Simulation summary

outward diffusion of O at the Si-terminated hexagonal MoSi2(10-11) surface, the most weakly bound atom of an adsorbed layer of 5.6 O atoms/nm² (4 per cell), with the others left on the surface, from its most stable site 2.15 to 4.3 Å deep to that up to 2.15 Å deep by r2SCAN+rVV10 on rescaled rev-vdW-DF2 geometries (remark: not checked against measurements; not the effective barrier, as the route passes a lower minimum that would trap the atom) → energy of the saddle point relative to the starting site, without zero-point energy 0.26 eV
outward O diffusion at the C49-TiSi2(021) surface with Si termination, axes a < c < b, the most weakly bound atom of an adsorbed layer of 9.8 O atoms/nm² (8 per cell), with the others left on the surface, from its most stable site up to 2.37 Å deep to that on the surface by rev-vdW-DF2 (remark: not checked against measurements; the real surface would probably be partly covered by its own adatoms; the layer reconstructs the surface, and other reconstructions may be lower; a whole plane shifted sideways, so it may depend on the slab's size; metastable, as a structure with another adatom moved lies over 1 eV lower; the highest saddle may be that of a move along the surface; not the effective barrier, as the route passes a lower minimum that would trap the atom) → energy of the saddle point relative to the starting site, without zero-point energy 0.38 eV
outdiffusion of phosphorus at the ZrSi2(021) surface with Si termination, cell axes with c < a < b, P density 1.6 nm⁻², from the best site ≤ 2.58 Å beneath the surface to the best surface site by RPBE on rescaled rev-vdW-DF2 geometries (remark: not checked against measurements; a whole plane shifted sideways, so it may depend on the slab's size; metastable, as a structure with a displaced host atom lies over 1 eV lower; the saddle leads to a state with a displaced host atom; not the effective barrier, as the route passes a lower minimum that would trap the atom) → energy of the saddle point relative to the starting site, without zero-point energy 0.40 eV
outdiffusion of oxygen at the CoSi2(111) surface with Si termination, θ_O = 10.1 nm⁻² (5 atoms/cell), least-bound atom, IS: lowest minimum at depth 2.58–5.16 Å, FS: lowest subsurface minimum at depth ≤ 2.58 Å, rest of the adlayer still adsorbed by BEEF-vdW on rescaled rev-vdW-DF2 geometries (remark: not checked against measurements; the thin clean slab is slightly more stable with its upper planes slid; the layer reconstructs the surface, and other reconstructions may be lower; metastable, as a structure with a displaced host atom lies lower; the saddle leads to a state with a displaced host atom; not the effective barrier, as the route passes a lower minimum that would trap the atom) → energy of the saddle point relative to the starting site, without zero-point energy 0.44 eV
inward hopping of F atoms at the Al-terminated (001) facet of θ-CuAl2, 5.5 F/nm² adlayer (4/cell), weakest-bound atom, subsurface ≤ 2.15 Å deep → 2.15–5 Å deep, most stable site of each range, rest on the surface by rev-vdW-DF2 (remark: not checked against measurements; not the effective barrier, as the route passes a lower minimum that would trap the atom) → energy of the saddle point relative to the starting site, without zero-point energy 1.41 eV